Simulation summary

We ran DFT-r2SCAN on ThTeCl2 in Pnma and found that its average volume per atom is 32 Å³/atom.

We ran DFT-r2SCAN on Co2Ta9S6 in P-62m, hexagonal and found that its maximum on-site magnetic moment is 0.96 Bohr magnetons, its magnetic polarization J is 0.00 T, its unsigned degree of spin polarisation at EF is 0.0 % and its energetic preference for ferromagnetism over the lowest-lying alternative ordering is -68 meV per magnetic atom.

Experiment gives GeAs2Te4 (trigonal, R-3m) a density of 6.26 g/cm³ (X-ray density). We ran r²SCAN+rVV10 on GeAs2Te4 in R3m, rhombohedral and found that its density ρ is 6.26 g/cm3, its formation energy with respect to competing phases is 14 meV/atom, its cohesion energy is 2.90 eV per atom and its electronic DOS g(EF) is 0.02 per eV per atom.

When SnBr2 in Fm-3m is calculated with r²SCAN+rVV10, the average volume per atom is 31 Å³/atom.

Experimentally, CaMoO3 (Pnma) has a formation enthalpy of -296 kcal/mol (298 K). We ran DFT-r2SCAN on perovskite CaMoO3 and found that its E_form is -2.6 eV per atom.

We ran DFT-PBE on CrIr3 in P63/mmc, hexagonal and found that its E_form is -0.2 eV per atom.

When BaCo2O4 in Ima2, orthorhombic is calculated with r²SCAN+U, the average volume per atom is 15 Å³/atom.

We ran DFT-r2SCAN on Pd2TeO6 in P312, trigonal and found that its density ρ is 6.86 g/cm3 and its cohesion energy is 3.75 eV per atom.